Calculated properties

The reaction Al-O + CH3OH → Al-OCH3 + H-O of one molecule with one Al-O bond in glassy LaAlO3 (at one 1.75 Å bond picked as typical, with the attacked Al bonded to 4 O, and the leaving O to 2 Al and 2 La at angles of 85°, 121° and 126° to the bond, with the molecule beside it, before it reacts) was studied in r2SCAN+rVV10 (remark: a learned potential made the glass; other bonds change too), where its attacked-Al Bader charge equals 2.47 e, its Bader charge on the leaving O atom equals -1.59 e, its AIM charge on the oxygen atom from the reactant molecule equals -1.25 e and its q_Bader(transferred H) equals 0.64 e.
The reaction Al-N + H2 → Al-H + H-N of one molecule with one Al-N bond in glassy Al3O3N (in the product, for one typical 1.97 Å Al–N bond, with the attacked Al bonded to 3 O and 2 N and the leaving N to 4 Al at 88°, 98° and 124° to the bond) was studied in r2SCAN+rVV10 (remark: a learned potential made the glass; other bonds change too), where its attacked-Al Bader charge equals 2.41 e, its Bader charge on the leaving N atom equals -1.98 e, its Bader charge q of the attacking H from the incoming molecule equals -0.78 e and its q_Bader(transferred H) equals 0.34 e.